First-principles data

Mn3Ga in P63/mmc, #194, (10-10)-oriented surface, 4.4 Å slab
functional: PBEsol+DMFT
remark: not the ground state
max. long-lived d moment (PM state): 1.973 μB
instantaneous d-shell moment (maximum over sites): 2.741 μB
quasiparticle mass renormalization: 4.379

ordered Hf0.5Ti0.5F3 in Fm-3m, #225
functional: PBEsol+DMFT
max. long-lived d moment (PM state): 1.970 μB
instantaneous d-shell moment (maximum over sites): 1.999 μB

ScTiIrCo in F-43m, #216, W-for-Ti substitution, sublattice concentration 1/8
functional: PBEsol+DMFT
max. long-lived d moment (PM state): 0.741 μB
instantaneous d-shell moment (maximum over sites): 1.595 μB

Pt2Fe2NiSi2 in Cm
functional: PBEsol+DMFT
max. long-lived d moment (PM state): 1.895 μB
instantaneous d-shell moment (maximum over sites): 2.346 μB

CrTe2I in C2/m, #12, neutral I-on-Te antisite (next to 1 Cr and 2 Te), 24-atom host supercell
functional: PBEsol+DMFT
max. long-lived d moment (PM state): 3.524 μB
instantaneous d-shell moment (maximum over sites): 3.720 μB

B2 IrAl, Mo-for-Al substitution, sublattice concentration 1/16
functional: PBEsol+DMFT
max. long-lived d moment (PM state): 1.820 μB
instantaneous d-shell moment (maximum over sites): 2.368 μB

VMnCoPt in P-1, #2
functional: PBEsol+DMFT
max. long-lived d moment (PM state): 2.707 μB
instantaneous d-shell moment (maximum over sites): 3.149 μB

Ni3C in P6322, #182
functional: PBEsol+DMFT
max. long-lived d moment (PM state): 0.065 μB
instantaneous d-shell moment (maximum over sites): 1.055 μB